DFT results

Calculations on HfGaAl (space group Imma) with DFT-PBEsol yield a polycrystalline P-wave velocity of 5.179 km s⁻¹, a polycrystalline transverse sound velocity of 3.144 km s⁻¹ and an elastic-constant Debye temperature T$_{D}$ of 406.0 K.